Compound; Symmetry; Method; Result
Ba2B5O9Cl; Pnn2; r2SCAN meta-GGA; "Bader volume averaged over Ba sites 24.2 Å^3; Bader volume averaged over B sites 1.4 Å^3; Bader volume averaged over O sites 14.6 Å^3; Bader volume averaged over Cl sites 33.2 Å^3"
NaAcW2O8; I-4; r2SCAN meta-GGA; "Bader volume averaged over Na sites 9.0 Å^3; Bader volume averaged over Ac sites 20.8 Å^3; Bader volume averaged over W sites 10.4 Å^3; Bader volume averaged over O sites 15.6 Å^3"
intermetallic Cu3Al; Pnma; r2SCAN meta-GGA; "Bader volume averaged over Cu sites 13.6 Å^3; Bader volume averaged over Al sites 7.7 Å^3"
NiSbS (nickel antimonide sulfide); Pmn21; r2SCAN meta-GGA; "Bader volume averaged over Ni sites 12.0 Å^3; Bader volume averaged over Sb sites 21.9 Å^3; Bader volume averaged over S sites 20.4 Å^3"